Computed values

compound, space group, functional, N(E_F) [per eV per atom]
monoclinic MnPd8Cu2, "C2/m, monoclinic", DFT (r2SCAN), 0.82
monoclinic Co7Sn8, "P2/m, monoclinic", DFT (r2SCAN), 0.37
tetragonal SrPdZnGe2, "I-4m2, tetragonal", DFT (r2SCAN), 0.31
β-brass (CuZn), Pm-3m, DFT (r2SCAN), 0.24
monoclinic IrPt2Zn6, "C2/m, monoclinic", DFT (r2SCAN), 0.23
orthorhombic Sc6Au5In, "Immm, orthorhombic", DFT (r2SCAN), 0.59
monoclinic Fe3Co4, "Cm, monoclinic", DFT (r2SCAN), 0.64
orthorhombic Sc6Ga5Sb, "Cmmm, orthorhombic", DFT (r2SCAN), 0.65
Sr3Au2Zn, Pnma, DFT (r2SCAN), 0.56
monoclinic Mg3GaBi2, "C2/m, monoclinic", r2SCAN+rVV10, 0.28
tetragonal SrCaLa2Pt, "P4/mmm, tetragonal", DFT (r2SCAN), 1.00
orthorhombic Ca2FeO4, "Cmce, orthorhombic", r2SCAN+U, 0.066
orthorhombic Zr3RhN, "Cmcm, orthorhombic", DFT (r2SCAN), 0.52
orthorhombic HfZr2NiAu2Al3, "Amm2, orthorhombic", DFT (r2SCAN), 0.35
tetragonal AgAu5Si, "P4/mmm, tetragonal", DFT (r2SCAN), 0.29
tetragonal Mg3HfZn4, "I4/mmm, tetragonal", DFT (r2SCAN), 0.34
tetragonal Mg2Rh9Ir, "P4/mmm, tetragonal", DFT (r2SCAN), 1.02
monoclinic Ca2InSbAs, "P2_1/m, monoclinic", r2SCAN+rVV10, 0.16
BaPt6B3, P1, DFT (r2SCAN), 0.26
hexagonal ScZn4Ga, "P6/mmm, hexagonal", DFT (r2SCAN), 0.34
monoclinic Cs3RbPu2Br9, "C2/m, monoclinic", r2SCAN+U, 0.43
tau-Zr2Co21B6, -, DFT (r2SCAN), 0.97
orthorhombic TiRh3Zn2, "Cmmm, orthorhombic", DFT (r2SCAN), 0.27
hexagonal YMgGa, "P6_3/mmc, hexagonal", DFT (r2SCAN), 0.16